Computed values

Compound	Space group	Theory	Resistivity times mean free path along worst axis [×10⁻¹⁶ Ω m²]
In₄Sn₄Bi₃	P1̄	r2SCAN+rVV10	11.5
CaIrGaSn	Cmc2₁	r²SCAN	25.4